Simulation summary

Calculations on an extra In atom in amorphous Si4O5N2 (charge +2, Fermi level at mid-gap, mean over cells' lowest sites) with r²SCAN (remark: not checked against measurements; a learned potential made the glass) yield a solution energy (against bulk In) of 2.91 eV and a solution energy (against a free In atom) of 0.52 eV.
With HSE06 (partly with r²SCAN force constants) + T-matrix and Boltzmann transport, we obtain for As on In's site in zinc-blende InP (space group F-43m) (charge +2, no free-carrier scattering, 1e20 defects/cm³) (remark: the same calculation in r2SCAN missed its lab check on dopants that give free carriers; the defect's scattering is probably a little low) a lattice thermal conductivity at 200 K of 51.2 W/(m K), a lattice thermal conductivity at 400 K of 27.6 W/(m K) and a lattice thermal conductivity at 600 K of 18.7 W/(m K).
With BEEF-vdW on rev-vdW-DF2 geometries, we obtain for an ordered monolayer of the carboxylic acid C11H5F17O2 (R-COOH → RCOO* + ½ H2, R = 1H,1H,2H,2H-perfluorodecyl) on pristine (100) face of TiN (3.74 molecules per nm², 2 per cell) (remark: this kind of calculation missed its lab check; such changes were mostly too negative) a change in work function on coating of 2.41 eV.
With PBE0-D3(BJ)//ωB97X-D3(BJ), we obtain for the gas-phase dissociative ionization e⁻ + EtNH2 → C2H5 + NH2⁺ + 2 e⁻ (parent molecule: ethylamine) a thermochemical threshold energy at 0 K of 14.58 eV.
Calculations on XeF2(ads) on surface-fluorinated wurtzite-structure ZnO(10-10) with 11.9 F per 100 Å² (coverage 0.75 per nm², reacted: split into XeF (on O) and F (on Zn), 1 Xe-F bond opened) with r²SCAN+rVV10 (remark: not checked against measurements; the surface is metastable, as it has a lower form; other products may be lower) yield a reactive adsorption energy from the gas (negative if exothermic) of -1.33 eV.
With LAK on r²SCAN geometries, we obtain for a Ga atom (neighbours O at 1.84, 1.86, 1.87 and 1.95 Å; nearest metal Ga at 2.96 Å; 3.73 Å from the defect) at an O vacancy (charge +1; the missing O was bonded to 3 Ga; nearest metals Ga at 1.7 Å, Ga at 1.8 Å, Ga at 2.3 Å, Ga at 3.4 Å and Ga at 3.4 Å) in a-GaZnO (Ga:Zn = 5:1) (remark: not checked against measurements; a learned potential made the glass; the isotropic part lacks core polarization; this form is never the stable one in HSE06) an isotropic ⁶⁹Ga hyperfine coupling of 37.9 MHz, a principal ⁶⁹Ga hyperfine value (smallest in size) of 35.4 MHz, a principal ⁶⁹Ga hyperfine value (middle in size) of 35.9 MHz and a principal ⁶⁹Ga hyperfine value (largest in size) of 42.3 MHz.
With r²SCAN+rVV10, we obtain for a single Al adatom at an A step (with a square microfacet) of Ru(0001) (remark: the slab's magnetism may be an artefact) an energy at the step's foot relative to the terrace of -1.195 eV.
With transition-state theory on rev-vdW-DF2//r²SCAN+rVV10, we obtain for the reaction C4H12NOSi* + H2O → C4H13NOSi + OH* at a full inhibitor layer of bis(dimethylamino)dimethylsilane (bound by SiMe2(NMe2)2 + H* → SiC4H12N* + C2H7N; 2.3 per nm²) on hydroxylated monoclinic ZrO2(-111), with 4.5 bridging OH per nm² (1.33 nm² cell, gas at 10 Pa) (remark: r2SCAN+rVV10 missed its lab check on layers' densities and losses; a higher saddle may lie on the way) a Arrhenius activation energy of the reaction from the adsorbed state (250 °C) of 1.32 eV, a log10 of the rate constant of the reaction from the adsorbed state in s⁻¹ (250 °C) of -0.1, a log10 of the reverse rate constant in s⁻¹ (250 °C) of 3.1 and a log10 of the reaction probability per collision (250 °C) of -9.1.
Calculations on an ordered monolayer of the carboxylic acid C3H6O2 (R-COOH → RCOO* + H*, R = ethyl, H* on a surface anion) on bare monoclinic WO3(001) with optB88-vdW on rev-vdW-DF2 geometries (remark: this kind of calculation missed its lab check; at one density or more, protons moved, so the layer isn't quite the equation's product) yield a packing density with the lowest energy per molecule (out of 1.84 and 3.69) of 3.69 molecules/nm².
Calculations on the Σ5 (210) symmetric tilt grain boundary about the [001] axis in L12 Al3Sc, with Mn substituting for Al (0.89 solute atoms per nm²) with r²SCAN + Landauer transport (remark: this method missed its lab check on pure metals' clean boundaries; what a magnetic solute adds depends strongly on the functional; may not be converged) yield a specific resistance added to the clean boundary's of 0.35 fΩ m², a specific resistance of 1.89 fΩ m², a mean electron reflection probability of 52.1 % and a Landauer conductance per area of 0.2761 ×10¹⁵ S/m².
With CCSD(T)//PBE0-D3(BJ), we obtain for the gas-phase reaction MoCl4(NCMe)2 + SiH4 → MoHCl3(NCMe)2 + SiH3Cl (NCMe: acetonitrile) (remark: not checked against measurements) a reaction enthalpy at 298 K of 19.6 kJ/mol.
Calculations on interstitial H in amorphous In-Ga oxide (In:Ga = 2:1) (32 sampled sites that can trap electrons, Fermi level at the conduction band minimum) with HISS (remark: a learned potential made the glass) yield a share of sites whose stable charge is +1 of 97 % and a share of sites whose stable charge is -1 of 3 %.